Simulation summary

Sb substituting for Nb in Rh3Nb (space group Pm-3m) (11.1% Sb) was studied in r²SCAN, where its mean density of states in a window of roughly ±0.4 eV centred on EF equals 0.602 states/eV per atom.